First-principles data

cubic ZnS, Re substitutional on Zn (Re_Zn) by HSE06 -> zero phonon line (electron capture at charge +2) 2.68 eV, relaxation energy (electron capture at charge +2) 0.30 eV, mean phonon energy (electron capture at charge +2) 32 meV, lower bound on the Huang Rhys factor (electron capture at charge +2) 9.3, classical barrier to nonradiative capture (electron capture at charge +2) 4.79 eV, emission peak if radiative (electron capture at charge +2) 2.38 eV
a-In–Ga–Zn–O with cation ratio In:Ga:Zn = 2:1:3, Zn atom (bonded to 4 O; 3.59 Å from the defect) at an O vacancy (charge +2; the missing O was bonded to 2 Ga and 2 Zn; nearest metals Ga at 1.9 Å, Zn at 2.4 Å, Ga at 2.4 Å, Zn at 2.5 Å and Zn at 3.6 Å) by HSE06 on r2SCAN geometries (remark: such values missed their lab check; a learned potential made the glass; includes a lasting rearrangement of the glass) -> quadrupole coupling C_Q of ⁶⁷Zn 18.4 MHz